1. orthorhombic LaPd$_7$Cu$_5$ (Imm2): r²SCAN plasma frequency 3.65 eV, rms Fermi velocity 5.11 ×10⁵ m/s, resistivity times mean free path 20.3 ×10⁻¹⁶ Ω m², lowest plasma frequency 3.40 eV, highest plasma frequency 4.09 eV, resistivity times mean free path along best axis 16.4 ×10⁻¹⁶ Ω m²
2. monoclinic VF$_4$ (C2/m): r²SCAN+U+rVV10 formation energy -2.93 eV per atom [expt.: VF4 (P21/c): formation enthalpy -1343 kJ/mol, or -2.784 eV/atom (298 K)]